DFT results

Crystal & Space group & Method & Cell volume per atom [Å³ per atom] \\
\hline
orthorhombic VAu & Pmma, #51 & DFT-HSE06 & 15 \\
cubic CaAg$_5$ & F$\bar{4}$3m, #216 & DFT-PBEsol & 19 \\
orthorhombic Ra$_2$PdO$_3$ & Immm, #71 & DFT-r2SCAN & 19 \\
TiRu2Ge & Fm-3m & DFT-PBEsol & 14 \\